Calculated properties

Calculations on Co incorporated on the Cu sublattice (Co_Cu) in tetragonal W-Pd-Cu compound WPd3Cu2 [P4/mmm] (1 in 8) with HISS yield a density of states N(E) averaged over approximately EF ± 0.4 eV of 0.350 states/eV per atom, an electron spin polarization in an energy window around EF of -0.41 %, a total spin moment per cell of 3.039 μ_B and a maximum atom-resolved spin moment of 2.705 μ_B.